According to PBEsol on rescaled r2SCAN geometries, the bound H–vacancy pair, with the vacancy on the V site, in vanadium disilicide (space group P6$_2$22) (remark: not checked against measurements) has a log₁₀ c$_v$ for 50% H trapping at 100 °C (c$_v$ in vacancies per host atom) of -7.2, a log₁₀ c$_v$ for 50% H trapping at 400 °C (c$_v$ in vacancies per host atom) of -4.4 and a log₁₀ c$_v$ for 50% H trapping at 800 °C (c$_v$ in vacancies per host atom) of -3.1.
At the PBEsol level, the band of the bend of GeH bonded to Si (one mode per cell) at the reacting site after the step GeH3* → GeH* + H2(g) (at two bonded surface atoms (Si-GeH3 and Si-H)) on otherwise H-covered Si(110) (1.3 nm² cell) (remark: not checked against measurements; the product may have lower forms; rough, from few k-points) shows an infrared band strength per cell, summed over the two in-plane axes of 20 km/mol.
According to r2SCAN+rVV10, a single Al adatom on monolayer MoS$_2$ has a d$_{min}$(adatom–S) at the saddle point of the lowest-energy hopping path of 2.50 angstrom, a height h at the TS of the most favorable hop, above the top atom of the clean surface of 1.82 angstrom, a Bader charge at the transition state for the most favourable hop of 1.00 e and a magnitude of the adatom's Hirshfeld magnetic moment (spin only) at the easiest hop's transition state of 0.03 μ_B.
According to r2SCAN ΔSCF on r2SCAN+rVV10 geometries, a surface Ru atom (bonded to 6 Al and 4 Ru, and to Br of the adsorbate; 0.1 Å above the adsorbate-free surface's top heavy atom; one of 4 alike) beside reacted Br2 (split into 2 × Br (on Ru)) on bare, unpassivated (110) RuAl (1.00 nm⁻² coverage) (remark: its lab check passed, but had no case like this; other products may be lower) has a Ru 3d5/2 binding energy shift relative to the substrate peak of 0.08 eV, an initial-state term of ΔE$_B$(Ru 3d5/2) relative to the substrate line of 0.20 eV and a final-state relaxation term in BE(Ru 3d5/2) − BE(substrate Ru 3d5/2) of -0.12 eV.
At the rev-vdW-DF2 level, SiF$_3$/Ir(211) shows a net atoms-in-molecules (AIM) charge of the adsorbate of 0.24 e, a work function change upon adsorption at one adsorbate per 1.09 nm² of 0.58 eV and a highest-frequency harmonic mode of the adsorbate of 891 cm⁻¹.
At the HSE06 on r2SCAN geometries level, an O atom (neighbours Zn at 1.91 Å (which has 3 O), Zn at 1.99 Å (4 O), Zn at 2.14 Å (4 O), In at 2.32 Å (6 O); 2.78 Å from the defect) at an O vacancy (charge +1; the missing O was bonded to 1 In and 2 Zn; nearest metals Zn at 1.9 Å, Zn at 1.9 Å, In at 2.3 Å, Zn at 2.8 Å and Zn at 3.1 Å) in a-InGaZnO (In:Ga:Zn = 5:1:6) (remark: a learned potential made the glass; it may ionize in a larger cell; this form is never the stable one in HSE06) shows a local s spin magnetization inside the PAW sphere of 0.005 electrons and an on-site p spin magnetisation within the PAW radius of 0.042 electrons.
According to transition-state theory on HSE06-D3(BJ)//r2SCAN+rVV10, the reaction Al(CH3)3(g) → Al(CH3)2* + CH3* (dissociative adsorption) at the two atoms of one dimer (bare As and bare As) on clean GaAs(001) beta2(2x4) (one of the top dimers, in-plane cell area 2.55 nm²) (remark: r2SCAN+rVV10 missed its lab check on barriers; a higher saddle may lie on the way) has a decadic logarithm of the rate per available site in 1/s, from the gas phase over the barrier, at 1 Torr and 400 °C of -4.2, a decadic logarithm of the rate per available site in 1/s, from the gas phase over the barrier, at 1 Torr and 550 °C of -3.3, a decadic logarithm of the rate per available site in 1/s, from the gas phase over the barrier, at 1 Torr and 700 °C of -2.6, a log10 k (s⁻¹) for barrier crossing from the adsorbed state, 400 °C of -0.8, a log10 k (s⁻¹) for barrier crossing from the adsorbed state, 550 °C of 1.8 and a log10 k (s⁻¹) for barrier crossing from the adsorbed state, 700 °C of 3.6.
According to RPBE//rev-vdW-DF2, SiN(C(CH$_3$)(NCH$_3$))(CH$_3$)_ad → Me-amd_ad + Si_ad at the copper (111) surface (Me-amd: N,N'-dimethylacetamidinate) (remark: not checked against measurements) has a reaction energy E$_{rxn}$, non-interacting separate adsorbates of 0.87 eV.
According to rev-vdW-DF2, Ni(CH$_2$CHCH$_2$)$_2$(ads) on NiSi(111) with Ni/Si termination has a shortest interfacial Ni–Si bond, adsorbate Ni to surface Si of 2.33 angstrom, a nearest-neighbor distance from adsorbate Ni to surface Ni of 2.44 angstrom, a shortest interfacial C–Si bond, adsorbate C to surface Si of 1.91 angstrom, a maximum Ni–C bond distance in the adsorbate of 2.24 angstrom and a longest C-C bond length in the adsorbate of 1.51 angstrom.
At the ωB97M-V/SMD//B3LYP-D4 with no outer waters level, the aqueous conversion of [Zn(HO2)3(H2O)2]⁻ (trigonal bipyramidal, singlet, ligand bound by 3 O, protonated at O ×3) to [Zn(HO2)2(H2O2)(OH)]⁻ (tetrahedral, singlet, ligand bound by 2 O and 1 OH, protonated at O ×3 and coordinated O) (balanced by liquid water; ligand, in any protonation state: peroxide) (remark: not checked against measurements) shows a change in standard Gibbs free energy at 25 °C of -6.4 kJ mol⁻¹.
At the PBEsol level, the (30-35) TB in WC-type TaN (remark: not checked against measurements; a lower structure may exist) shows a separation energy of 4.70 J m⁻².
According to LAK + defect scattering theory, a vacant iridium site in Al$_3$Ir (space group P6$_3$/mmc) (remark: not checked against measurements; the lattice has imaginary phonons in one or more functionals; may not be converged with the cell's size) has an orientationally averaged specific residual resistivity (dilute limit) of 29.9 μΩ cm per at.%.
According to r2SCAN+rVV10, an O atom (in C12H15HfO; bonded to H and Hf, and to Hf of the surface; donating an H bond to O) of the adsorbed product of the step O-Hf(MeCp)2(OMe)* + H2O → O-Hf(MeCp)2(OH)* + MeOH (earlier: Hf(MeCp)2Me(OMe) binds at O-H and loses Me as CH4) on hydroxylated monoclinic HfO2(-111), with 2.3 terminal OH and 2.3 bridging OH per nm² (coverage 0.76 per nm²) (remark: the product may have lower forms) has a d_O-H of 0.97 angstrom, a d_O-Hf of 2.10 angstrom, an adsorbate–surface O–Hf bond length of 2.20 angstrom, a H···acceptor distance of the hydrogen bond donated to O of 1.97 angstrom and a perpendicular height above the outermost heavy atom of the adsorbate-free substrate of 0.5 angstrom.
At the CCSD(T)//ωB97X-D3(BJ) level, the gas-phase dissociation RhF(CO)3 → RhF(CO)2 + CO (remark: not checked against measurements) shows a BDE at 0 K of 1.24 eV.
According to ωB97M-V/SMD//B3LYP-D4, aqueous-phase silicon–oxygen bond scission by HF with H$_3$O⁺ participation in silicon oxynitride modeled as the Si(NHSiH$_3$)(OSiH$_3$)(OH)-OSiH$_3$ cluster (extra explicit H2O: 3, etchant: 1 mol/L, preassociated, mechanism: associative) (remark: this method missed its lab check; the change with temperature is unreliable) has an overall free-energy barrier ΔG‡ (80 °C, largest climb from the reactants or any earlier minimum) of 40.7 kJ mol⁻¹ and a log10 of the reaction rate per bond in 1/s from the Eyring equation at 80 °C with the preassociated etchant complex at 1 M of 6.8.
According to transition-state theory on HSE06-D3(BJ)//r2SCAN+rVV10, the reaction [CH3S]* + MoO2Cl2 → Cl* + [CH3S]MoO2Cl at a full inhibitor layer of methanethiol (bound by MeSH + OH* → CH3S* + H2O; 4.5 per nm²) on amorphous Al2O3 with 7.2 OH per nm² (1.11 nm² cell, gas at 10 Pa) (remark: not checked against measurements; an unconfirmed saddle; one patch of a glass that a learned potential made; the slab has a lower form; with estimated vibrations) has an Arrhenius activation energy at 400 °C, relative to the adsorbed state of 0.99 eV, a log10 k$_{fwd}$ (k$_{fwd}$ in s⁻¹, adsorbed reactant) at 400 °C of 5.8, a log k$_b$ (base 10, backward reaction, s⁻¹) at 400 °C of 7.9 and a log10 γ (γ = reaction probability per collision) at 400 °C of -2.1.